Simulation summary

Calculations on a surface O atom (bonded to 3 Ti, and to Mo of the adsorbate; level with the adsorbate-free surface's top heavy atom) beside the adsorbed product of the step O-H* + MoO2Cl2 → O-MoO2Cl* + HCl on TiN(111) covered by 2/3 ML O + 1/3 ML OH, both on the N sites that continue the bulk lattice (at a coverage of 1.08/nm²) with r2SCAN+rVV10 (remark: an idealized termination; the product may have lower forms) yield a smallest bonded O–Ti distance of 2.12 Å, a length of the longest oxygen–titanium bond of 2.15 Å and a d(O–Mo_ads) of 1.91 Å.